{"formula": "Ba7Sb3O2", "sg": "I4/mmm", "case": "(001) surface", "xc": "DFT-r2SCAN", "surface energy [J/m²]": 0.34}
{"formula": "Fe5Ga3Ge2", "sg": "#63", "case": "(001)-oriented surface", "xc": "DFT-r2SCAN", "surface energy [J/m²]": 1.47}